Simulation summary

Compound & Symmetry & System & Functional & Enthalpy relative to the P4/ncc phase [meV/atom] \\
\hline
WO$_{3}$ (tungsten oxide) & #129 & under 8 GPa pressure & GGA-PBEsol & 34.27 \\